At the PBEsol level, the Pt2Si3 (0001) surface in #194 (slab thickness = 12.0 Å) shows a mean NN distance of 2.426 Å, a film thickness t from the outermost nuclear positions of 9.981 Å and a shortest interatomic distance d_min of 2.345 Å.